Computed values

the gas-phase protolysis SiH(CH3)3 + CH3C(O)OH → Si(CH3)3(OC(CH3)(O)) + H2 was studied in transition-state theory with Eckart tunneling on r2SCAN-D4//ωB97X-D3(BJ) (remark: the same calculation in ωB97M-V missed its lab check on rates), where its log10 of the rate constant in cm³ molecule⁻¹ s⁻¹ (100 °C, high-pressure limit) equals -27.2, its log10 of the rate constant in cm³ molecule⁻¹ s⁻¹ (200 °C, high-pressure limit) equals -24.6, its log10 of the rate constant in cm³ molecule⁻¹ s⁻¹ (300 °C, high-pressure limit) equals -22.8 and its log10 of the rate constant in cm³ molecule⁻¹ s⁻¹ (400 °C, high-pressure limit) equals -21.6.
Within r2SCAN+rVV10, a single In adatom on Mo(211) (remark: the slab's magnetism may be an artefact) is found to have a distance to the nearest Mo atom (at the easiest hop's saddle) of 2.82 Å, a height above the clean surface's outermost atom (at the easiest hop's saddle) of 1.65 Å, a Bader charge (at the easiest hop's saddle) of -0.02 e and a magnitude of its Hirshfeld spin moment (at the easiest hop's saddle) of 0.00 μB.
The Zn-F pair (Zn_Si–F_i) in Si (lowest-energy structure taken separately for each charge) was studied in HSE06 (remark: the spin is unsure; it may have changed its form; a charge isn't stable at this strain), where its transition level above the valence band top at -2% biaxial strain in the (001) plane in the most favourable orientation (+1/0) equals -0.011 eV and its transition level above the valence band top at +2% biaxial strain in the (001) plane in the most favourable orientation (+1/0) equals -0.079 eV.
Li on Mg's site next to N on O's site in MgO (Fm-3m) (charge +1, spin 1/2, about C1 symmetry, nucleus: Li with 1 N at 1.90 Å and 5 O at 1.92 to 2.30 Å, part of the defect, 1.9 Å from the atom with the most spin) was studied in r2SCAN on HSE06 geometries (remark: this charge is never the stable one), where its isotropic ⁷Li hyperfine coupling a equals -3.23 MHz, its axial ⁷Li hyperfine coupling b (A∥ = a + 2b) equals 2.55 MHz, its quadrupole coupling eQVzz/h of ⁷Li equals 0.19 MHz and its net spin on the atom (in its Voronoi cell) equals -0.003 electrons.
the surface reaction Si(CH3)3_ads → Si(CH3)2_ads + CH3_ads over Co(0001) was studied in harmonic transition-state theory on optB88-vdW//rev-vdW-DF2 (remark: the same calculation in rev-vdW-DF2 missed its lab check on barriers), where its log10 of the forward rate constant in s⁻¹ (200 °C) equals 7.2, its log10 of the forward rate constant in s⁻¹ (300 °C) equals 8.0, its log10 of the forward rate constant in s⁻¹ (400 °C) equals 8.6 and its log10 of the backward rate constant in s⁻¹ (300 °C, per site at unit coverages) equals 7.7.
Within PBEsol ΔSCF on HSE06 geometries, an O atom (bonded to 3 Hf at 2.01 to 2.21 Å; 2.9 Å from the defect's centre; 2.9 Å into the amorphous HfO2 from the SiO2/HfO2 interface nearest the channel's upper face) at an O vacancy (charge 0; 3.5 Å into the amorphous HfO2 from the SiO2/HfO2 interface nearest the channel's upper face) in a stack of HfO2/SiO2 (IL)/Si(110) (remark: atoms' shifts narrowly missed their lab check; one small model of the interface; not converged with the cell's size) is found to have a core-level O 1s binding-energy shift (relative to the same atom without the defect) of -0.13 eV and an initial-state part of the O 1s shift (relative to the same atom without the defect) of -0.02 eV.
Within r2SCAN+rVV10, wurtzite GaN doped with 16.7% In on the cation sites ((0001) film, 0% biaxial strain, Ga40In8N48 SQS cell, homogeneous polarization switching via the h-BN-like structure) is found to have a volume per cation site (at the transition state) of 23.48 Å³, a c/a ratio (at the transition state) of 1.600 and a calculated band gap (at the transition state) of 1.98 eV.
Within DD-r2SCAN, the Mg-vacancy pair (Mg_Al–V_Al) in AlN (total spin moment of 3 μB in the -1 charge state and 2 μB in the -2 charge state) (remark: the spin is unsure; the pair isn't bound at some charges; such values missed their lab check) is found to have an emission width at 0 K (electron capture at charge -1) of 0.51 eV and an emission width at 0 K (hole capture at charge -2) of 0.47 eV.